Simulation summary

At the r²SCAN level, a Ga atom (neighbours O at 1.82, 1.83, 1.84 and 1.85 Å; nearest metal Ga at 2.99 Å; 3.81 Å from the defect) at interstitial H (charge +1; as a hydroxyl; nearest metals Zn at 2.3 Å, Zn at 2.6 Å, Zn at 2.6 Å, In at 2.7 Å and In at 2.8 Å) in amorphous multicomponent oxide with In, Ga and Zn cations in a mole ratio of 1:1:2 (remark: not checked against measurements; a learned potential made the glass; without the cell's charged background, about 0.2 eV higher per unit of positive charge; with the core hole its sign may differ) shows an initial-state Ga 1s binding energy relative to the average for gallium in the defect-free film of -0.37 eV and a ΔEB(Ga 1s, initial state) with respect to the same site in the defect-free cell of -0.29 eV.

According to r2SCAN+rVV10, the reaction SiMe2(NMe2)2 → C6H17N2Si* + H* (by C-H scission; SiMe2(NMe2)2 = bis(dimethylamino)dimethylsilane) on bare Pt(111) (1.07 nm² cell) (remark: its electronic state is in doubt) has a partial charge of the reacting Pt atom at the transition state from Bader analysis of 0.01 e, a partial charge of the reacting C atom at the transition state from Bader analysis of -0.91 e and a partial charge of the reacting H atom at the transition state from Bader analysis of 0.12 e.

At the r²SCAN level, an O atom (bonded to 1 In, 1 Ga and 1 Zn; 3.03 Å from the defect) at interstitial H (charge +1; as a hydroxyl; nearest metals Zn at 2.4 Å, Zn at 2.4 Å, In at 2.5 Å, Zn at 2.8 Å and In at 2.9 Å) in amorphous multicomponent oxide with In, Ga and Zn cations in a mole ratio of 5:1:6 (remark: such values missed their lab check; a learned potential made the glass) shows a C_Q(¹⁷O) of 4.93 MHz and an asymmetry ηQ of the quadrupole coupling tensor of 0.78.

According to r²SCAN, an In atom (bonded to 6 O; 3.31 Å from the defect) at interstitial H (charge -1; as a hydroxyl; nearest metals Zn at 2.4 Å, Zn at 2.4 Å, Zn at 2.5 Å, In at 2.8 Å and In at 2.9 Å) in amorphous In-Ga-Zn oxide (In:Ga:Zn = 3:1:2) (remark: not checked against measurements; a learned potential made the glass; metals trap two of the electrons, and in HSE06 such forms are almost never as stable as charge +1; without the cell's charged background, about 0.2 eV higher per unit of positive charge; with the core hole its sign may differ) has an initial-state In 1s binding energy relative to the average for indium in the defect-free film of -0.25 eV and a ΔEB(In 1s, initial state) with respect to the same site in the defect-free cell of -0.41 eV.